- TaTiAl8 (space group P2/m): EAM (force field) (remark: doubtful: it relaxed to a cell whose proportions differ from the given one's by over 8%) shear modulus (Hill average) 14.54 GPa, Young's modulus (Hill average) 40.49 GPa, highest zone-centre vibration of the computed cell 289.9 cm⁻¹, energy of mixing from TiAl4 and TaAl4 in the R-3m structure 17.82 meV/atom